DFT results

Task: estimate the r2SCAN meta-GGA result for Zr substituting for Hf (ZrHf) (site 2 of 4) in ordered Hf$_{0.875}$Ti$_{0.125}$C (space group R$\bar{3}$m, rhombohedral) (1 out of 21).
Answer: average DOS within approximately ±0.4 eV of the Fermi level 0.130 states/eV per atom